DFT results

BN [F-43m], C on N's site next to a vacancy of N, charge +1, spin 1/2, about Cs symmetry, nucleus: B with 1 C at 1.49 Å and 2 N at 1.50 Å, 2.94 Å from the atom with the most spin by PBEsol on HSE06 geometries → isotropic ¹¹B hyperfine coupling a 8.81 MHz, axial ¹¹B hyperfine coupling b (A∥ = a + 2b) 4.60 MHz, quadrupole coupling eQVzz/h of ¹¹B 3.71 MHz, net spin on the atom (in its Voronoi cell) 0.085 electrons